First-principles data

According to EAM (force field), NiAu7 (space group Fm-3m) has an average volume per atom of 16 Å3/atom.
At the r²SCAN level, In4Bi (space group P-3m1) (-0.8% axial strain in the [1-100] direction) shows an average volume per atom of 28 Å3/atom.